Computed values

When Mo substituting for Ge in half-Heusler TiPtGe (space group F-43m) (25% Mo) is calculated with PBEsol+DMFT, the largest persistent d-electron local moment in the paramagnet is 0.852 μ_B and the instantaneous d-shell moment (maximum over sites) is 2.029 μ_B. We ran PBEsol+DMFT on CsCl-type VRu and found that its largest persistent d-electron local moment in the paramagnet is 0.444 μ_B and its instantaneous d-shell moment (maximum over sites) is 1.888 μ_B. When Ba4Mo2SO7 (space group C2/m) is calculated with PBEsol+DMFT, the largest persistent d-electron local moment in the paramagnet is 0.914 μ_B, the instantaneous d-shell moment (maximum over sites) is 1.901 μ_B and the quasi-particle mass in units of the bare band mass is 2.073. We ran PBEsol+DMFT on fct iron platinum and found that its largest persistent d-electron local moment in the paramagnet is 2.660 μ_B and its instantaneous d-shell moment (maximum over sites) is 2.866 μ_B. When a neutral vacant In site in MnAgIn2Se4 (space group I-42m) (32-atom cell) is calculated with PBEsol+DMFT, the largest persistent d-electron local moment in the paramagnet is 4.527 μ_B and the instantaneous d-shell moment (maximum over sites) is 4.569 μ_B. We ran PBEsol+DMFT on Co2PdSe4 (space group C2/m) and found that its largest persistent d-electron local moment in the paramagnet is 0.134 μ_B, its instantaneous d-shell moment (maximum over sites) is 1.379 μ_B and its quasi-particle mass in units of the bare band mass is 1.234. We ran PBEsol+DMFT on LaMnFeSi2(100) surface (space group I-4m2) (7.9 Å film) and found that its largest persistent d-electron local moment in the paramagnet is 3.221 μ_B and its instantaneous d-shell moment (maximum over sites) is 3.421 μ_B. We ran PBEsol+DMFT on a neutral vacant W site (site 3 of 3) in W3VS5Se3 (space group Pm) (24-atom cell) and found that its largest persistent d-electron local moment in the paramagnet is 0.316 μ_B and its instantaneous d-shell moment (maximum over sites) is 1.814 μ_B. When CrAlSe3 (space group Cmc21) is calculated with PBEsol+DMFT, the largest persistent d-electron local moment in the paramagnet is 3.257 μ_B and the instantaneous d-shell moment (maximum over sites) is 3.452 μ_B. We ran PBEsol+DMFT on orthorhombic LuFeO3(100) surface (11.0 Å film) and found that its largest persistent d-electron local moment in the paramagnet is 4.660 μ_B and its instantaneous d-shell moment (maximum over sites) is 4.691 μ_B. When a neutral vacant Hf site in HfVMn4 (space group F-43m) (24-atom cell) is calculated with PBEsol+DMFT, the largest persistent d-electron local moment in the paramagnet is 1.376 μ_B and the instantaneous d-shell moment (maximum over sites) is 2.466 μ_B. We ran PBEsol+DMFT on strontium iron niobate(010) surface (space group P21/c) (8.3 Å film) (remark: not the ground state) and found that its largest persistent d-electron local moment in the paramagnet is 4.693 μ_B and its instantaneous d-shell moment (maximum over sites) is 4.723 μ_B.